Simulation summary

We ran DFT (PBEsol) on CaF2-type nickel disilicide (110) (5.7 Å film) and found that its E_surf is 1.50 J m⁻².

We ran r2SCAN+rVV10 on a neutral interstitial fluorine atom (F_i) in hexagonal diamond (carbon) (72-atom cell, from the pure elements) (remark: doubtful: it includes the strain energy of another functional's geometry) and found that its E_form is 12.03 eV.

We ran HSE06 hybrid DFT on In2Al2N3P (010) (space group Cm) (5.3 Å film) and found that its EA is 4.10 eV.

We ran DFT (PBE) on aluminum incorporated on the tin sublattice (Al_Sn) (next to 4 Ge) in Sn3CGe2 (space group P3m1) (1 in 12) and found that its D(E) averaged from about 0.4 eV below to about 0.4 eV above EF is 0.176 states/eV per atom.